When an ordered monolayer of the carboxylic acid C7HF5O2 (R-COOH → RCOO* + ½ H2, R = pentafluorophenyl) on adsorbate-free Ta(110) surface (3.72 molecules per nm², 2 per cell) is calculated with optB88-vdW on rev-vdW-DF2 geometries (remark: this kind of calculation missed its lab check; such changes were mostly too negative; noisy by about 0.05 eV; a carboxylate has bent over, and binds through its carbon too), the ΔΦ is 0.17 eV.
We ran BEEF-vdW on rev-vdW-DF2 geometries on an ordered monolayer of the thiol C2H6S (R-SH → RS* + ½ H2, R = ethyl) on bare Al(111) (4.15 molecules per nm², 2 per cell) (remark: this kind of calculation missed its lab check; such changes were mostly too negative; a thicker slab binds a little more weakly) and found that its ΔΦ is -0.85 eV.